SiO2(101) (α-cristobalite, 4.9 single silanols/nm²), those unreacted O-H bonds that were held in place (7 per cell) around the step O-MoCl4* + AlMe3 → O-MoMeCl3* + AlMe2Cl (earlier: MoCl5 binds at O-H and loses Cl as HCl), lateral cell size 1.6 nm²
functional: finite-field PBEsol
remark: not checked against measurements; each bond is taken as a local mode
summed IR stretch intensity (before the step, E ⊥ surface): 323 km/mol

aminated monoclinic HfO2(001) with 3.8 bridging NH2 and 3.8 bridging OH per nm², those unreacted N-H bonds that were held in place (2 per cell) around the step N-H* + HfCl4 → N-HfCl3* + HCl, lateral cell size 1.1 nm²
functional: finite-field PBEsol
remark: not checked against measurements; each bond is taken as a local mode
summed IR stretch intensity (before the step, E ⊥ surface): 4 km/mol